orthorhombic ScBO3 [#63] by derived from r2SCAN and from diffusion Monte Carlo on cohesion (with LDA's fixed nodes) → cohesive energy per unit volume from diffusion Monte Carlo 0.730 eV/Å³
monoclinic Mg7Al22O40 [#8] by derived from r2SCAN and from diffusion Monte Carlo on cohesion (with LDA's fixed nodes) → cohesive energy per unit volume from diffusion Monte Carlo 0.659 eV/Å³
YAlCO [P63mc] by derived from r2SCAN and from diffusion Monte Carlo on cohesion (with LDA's fixed nodes) → cohesive energy per unit volume from diffusion Monte Carlo 0.481 eV/Å³